Simulation summary

| Crystal | Symmetry | Theory | Result |
|---|---|---|---|
| Cs₂HgS₂ | No. 139 | PBE | total magnetic moment per atom 0.00 Bohr magnetons per atom |
| NbSiBr7 | P3 | r2SCAN+D4 | ΔH_f -0.97 eV atom⁻¹ |
| Tl₂C₁₅F₂ | No. 1 | r2SCAN+rVV10 | volume 12.0 Å^3/atom |
| LiAlO₂ (lithium aluminium oxide) | No. 227 | r²SCAN | total magnetic moment per atom 0.00 Bohr magnetons per atom |
| SrCdHf₂O₆ | No. 146 | r2SCAN+rVV10 | volume 13.1 Å^3/atom |
| LaAuSn | P63mc | r²SCAN | ΔH_f -0.96 eV atom⁻¹ |
| Mg₄Ni₂SiO₈ | No. 139 | HSE06 | computed minimum direct band gap 5.17 eV; theoretical density 4.33 g/cc |
| Ni₃Fe₃O₈ | No. 166 | HSE06 | bandgap calculated with the HSE06 hybrid functional 0.00 eV |
| V2CH | Pbcn | r²SCAN | volume 8.3 Å^3/atom |
| Co₂(AsO₄)F | No. 141 | r2SCAN+U | ΔH_f -1.63 eV atom⁻¹ |
| NiIr | No. 123 | r²SCAN | shear modulus 144 GPa; Young modulus 373 GPa |
| Al₂VO₄ | No. 74 | r2SCAN+U | total magnetic moment per atom 0.00 Bohr magnetons per atom |